Calculated properties

- HCl/a-SiO2 with 4.1 surface Si-CH3 groups per nm², molecular adsorption, coverage 0.69 nm⁻²: CCSD(T)-corrected RPA+rSE//r2SCAN+rVV10 (remark: not checked against measurements; one small patch, and a learned potential made the glass) adsorption energy (negative if bound) -0.33 eV
- Ru(acac)2(CO)2 adsorbed on Ru(0001), acac: acetylacetonate: RPBE//rev-vdW-DF2 (remark: the same calculation in rev-vdW-DF2 missed its lab check) adsorption energy (negative if bound) 0.52 eV, formation energy (against Ru(s), CH4(g), H2O(g) and H2(g)) 16.98 eV